formula	case	functional	remark	net growth per cycle (GPC) of N at 400 °C [atoms/nm²]	net growth per cycle (GPC) of Ti at 400 °C [atoms/nm²]
thermal ALD of TiN on N/Ti-terminated TiN(100) using TiF4 and then (CH3)3CNH2	doses: 10 Pa for 2 s then 100 Pa for 10 s, with 5 s purges	a mean-field microkinetic model on rev-vdW-DF2 (worse than guessing on published processes)	this model missed its lab check; the model lacks some of a nitride's states, so a lack of growth may be false; no growth of TiN; that may be false, as this functional puts deposition too far uphill	0.00	0.00